First-principles data

## SrHfO3 (Cmcm)
r2SCAN results
crystallographic density Dx: 7.63 g/cm3
experiment: SrHfO3 (orthorhombic perovskite, Pnma): density 7.6 g/cm³

## KAuZrS3 (P21/m)
r2SCAN results
mh* along b: 0.37 mₑ
mh* along a: 1.8 mₑ
out-of-plane hole effective mass (⊥ ab): 5.4 mₑ

## Mg4Te3Se (R3m)
r²SCAN+rVV10 results
principal EFG component Vzz at the Se site: -5.29 ×10²¹ V/m²
ηQ(Se): 0.00

## Ba2RhOF6 (Cc)
r2SCAN results
modulus of rigidity (G): 30.4 GPa
Young's modulus: 79.1 GPa
Poisson's ratio ν: 0.30
crystallographic density Dx: 5.48 g/cm3
K: 64.3 GPa
universal anisotropy index (5G_V/GR + KV/KR − 6): 0.47